1. Ba$_3$Zn$_5$In$_2$O$_{11}$ in F$\bar{4}$3m, no. 216: r2SCAN meta-GGA number of electrons in occupied 5p states per Ba atom 5.9, VBM-referenced center of mass of the occupied Ba 5p partial DOS -11.28 eV, number of electrons in occupied 3d states per Zn atom 9.9, VBM-referenced center of mass of the occupied Zn 3d partial DOS -4.56 eV, number of electrons in occupied 5s states per In atom 0.6, VBM-referenced center of mass of the occupied In 5s partial DOS -4.60 eV